At the DFT-PBEsol level, ZrHg3 in Pm-3m, #221 shows an elastic constant C44 of 50.43 GPa, a Poisson's ratio (Hill average) of 0.356, a longitudinal speed of sound in a polycrystal of 3.257 km/s, a transverse speed of sound in a polycrystal of 1.539 km/s and an elastic Debye temperature of 187.3 K.
At the MACE-MPA-0 (machine-learned potential) level, NbWGe4 in P4/mmm, #123 shows an elastic constant C44 of 110.9 GPa, a Poisson's ratio (Hill average) of 0.221, a longitudinal speed of sound in a polycrystal of 5.561 km/s, a transverse speed of sound in a polycrystal of 3.328 km/s and an elastic Debye temperature of 435.2 K.